DFT results

According to RPBE against the same structure relaxed again, pyrochlore Sc2Si2O7 (compare: structure) has a RPBE energy relative to the lower-energy structure reported for its trial of 134 meV/atom.

According to RPBE against the same structure relaxed again, rocksalt ScS in Fm-3m (compare: structure) has a RPBE energy relative to the lower-energy structure reported for its trial of 19 meV/atom.

According to RPBE against the same structure relaxed again, bixbyite-type Al2O3 (compare: structure) has a RPBE energy relative to the lower-energy structure reported for its trial of 24 meV/atom.

At the RPBE against the same structure relaxed again level, LiGdSiO4 in Pnma (compare: structure) shows a RPBE energy relative to the lower-energy structure reported for its trial of 12 meV/atom.

At the RPBE against the same structure relaxed again level, ZrRhSb in Pnma (compare: structure) shows a RPBE energy relative to the lower-energy structure reported for its trial of 191 meV/atom.